DFT-HSE06 predicts that W on Hf's site in monoclinic HfO2 (P21/c) (net spin 0 μB at charge +2 and 1 μB at charge +1) (remark: such energies were too low in their lab check) has an E_em for electron capture at q = +2 (vertical, if radiative) of 1.98 eV and a vertical absorption energy for exciting an electron from the defect at charge +1 to the conduction band of 3.82 eV.
r2SCAN+rVV10 predicts that a gain peak (mostly the antisymmetric Si-O stretch of O bonded to two Si) in the infrared difference spectrum (after less before, reacting groups only, field normal to the surface, 20 cm-1 line width) of the step O-H* + Si(nPr)(OMe)3 → O-Si(nPr)(OMe)2* + MeOH on (101) surface of α-cristobalite SiO2 with 4.9 Q³ silanols/nm² (lateral cell size 1.6 nm²) (remark: not checked against measurements; the product may have lower forms) has a gain in integrated IR intensity per cell, taken as that of one line of matching height of 220 km/mol.
BEEF-vdW on rescaled rev-vdW-DF2 geometries predicts that a layer of atomic O on the Si-terminated NbSi2(10-12) surface (oxygen coverage 4.9 nm⁻²) (remark: the same calculation in rev-vdW-DF2 missed its lab check on pure metals) has a mean adsorption energy per O atom (O taken from gaseous H2O minus H2, negative if exothermic) of -1.31 eV.
HSE06 (relaxed in HSE06) predicts that N_O in amorphous In-Ga-Zn-O (In:Ga:Zn = 1:2:1) (O site originally coordinated by three Zn at 1.93, 1.94 and 2.01 Å and one Ga at 2.02 Å) (remark: a learned potential made the glass; not checked against measurements, and a related check on crystals missed; the RPA puts such levels lower in energy; one site in one model) has an E_CBM - E(1-/1+) of 0.92 eV.